Computed values

amorphous InGaZnO4, Zn atom (bonded to 5 O; 3.91 Å from the defect) at interstitial H (charge -1; as H on metal; nearest metals Zn at 1.6 Å, In at 1.9 Å, Zn at 2.6 Å, Ga at 3.0 Å and In at 3.3 Å) by r2SCAN meta-GGA (remark: such values missed their lab check; a learned potential made the glass; usually not the lowest form at this charge) → ⁶⁷Zn quadrupole coupling constant (C_Q) 23.3 MHz, asymmetry parameter of the nuclear quadrupole interaction 0.75
amorphous In-Zn oxide (In:Zn = 1:3), Zn atom (bonded to 4 O; 3.54 Å from the defect) at interstitial H (charge +1; as a hydroxyl; nearest metals Zn at 2.3 Å, Zn at 2.4 Å, Zn at 2.5 Å, Zn at 2.6 Å and Zn at 2.7 Å) by HSE06 on r2SCAN geometries (remark: such values missed their lab check; a learned potential made the glass; the sign means little, as η is near 1) → ⁶⁷Zn quadrupole coupling constant (C_Q) 19.0 MHz
amorphous In-Ga-Zn oxide (In:Ga:Zn = 1:3:6), Zn atom (bonded to 3 O at 1.86 to 1.90 Å), defect-free, quenched sample 4 by LAK on r2SCAN geometries (remark: such values missed their lab check; a learned potential made the glass) → ⁶⁷Zn quadrupole coupling constant (C_Q) 58.5 MHz
amorphous mixed oxide of indium, gallium and zinc in the atomic proportions 4:2:3, Zn atom (bonded to 4 O; 3.35 Å from the defect) at interstitial H (charge -1; as H on metal; nearest metals In at 1.7 Å, In at 2.4 Å, In at 3.1 Å, Zn at 3.3 Å and Zn at 3.6 Å) by LAK on r2SCAN geometries (remark: such values missed their lab check; a learned potential made the glass; usually not the lowest form at this charge) → ⁶⁷Zn quadrupole coupling constant (C_Q) 22.7 MHz
amorphous In-Ga-Zn oxide (In:Ga:Zn = 1:1:4), Zn atom (bonded to 4 O; 2.68 Å from the defect) at an O vacancy holding two H (charge 0; as two H on metals; the missing O was bonded to 2 Ga and 1 Zn; nearest metals Zn at 1.9 Å, Ga at 1.9 Å, Ga at 2.1 Å, Ga at 3.0 Å and Ga at 3.1 Å) by HSE06 on r2SCAN geometries (remark: such values missed their lab check; a learned potential made the glass; includes a lasting rearrangement of the glass) → ⁶⁷Zn quadrupole coupling constant (C_Q) 36.5 MHz
amorphous oxide of In and Zn in the atomic ratio 1:1, Zn atom (bonded to 4 O; 2.46 Å from the defect) at an O vacancy holding two H (charge +2; as one H on metal and a hydroxyl; the missing O was bonded to 2 In and 1 Zn; nearest metals Zn at 1.9 Å, In at 2.0 Å, In at 2.3 Å, In at 3.2 Å and In at 3.4 Å) by LAK on r2SCAN geometries (remark: such values missed their lab check; a learned potential made the glass) → ⁶⁷Zn quadrupole coupling constant (C_Q) -17.4 MHz
amorphous mixed oxide of indium, gallium and zinc in the atomic proportions 1:1:2, Zn atom (bonded to 4 O; 3.48 Å from the defect) at interstitial H (charge -1; as H on metal; nearest metals Ga at 1.7 Å, In at 1.9 Å, Zn at 2.7 Å, In at 3.1 Å and Zn at 3.2 Å) by r2SCAN meta-GGA (remark: such values missed their lab check; a learned potential made the glass; usually not the lowest form at this charge) → ⁶⁷Zn quadrupole coupling constant (C_Q) -20.6 MHz, asymmetry parameter of the nuclear quadrupole interaction 0.81